reduced-density amorphous InGaZnO4 (ρ = 5.24 g cm⁻³), Zn atom (neighbours O at 1.88, 1.90 and 1.91 Å; nearest metal Zn at 2.79 Å; 2.65 Å from the defect) at an O vacancy (charge +2; the missing O was bonded to 1 In, 1 Ga and 1 Zn; nearest metals In at 2.2 Å, Zn at 2.7 Å, Ga at 2.8 Å, Zn at 3.0 Å and Zn at 3.2 Å) | r²SCAN (remark: such values missed their lab check; a learned potential made the glass) | ⁶⁷Zn C_Q 48.8 MHz | asymmetry parameter of the nuclear quadrupole interaction 0.20